* monoclinic Al7BN8 in Cm, W-for-B substitution, ordered structure, atoms exchanged with the bulk elements: hybrid DFT (HSE06) (remark: not converged with the cell's size; a hybrid suits this metal reservoir poorly; not checked against measurements) charge-state -3 formation energy (EF at the VB maximum) 17.31 eV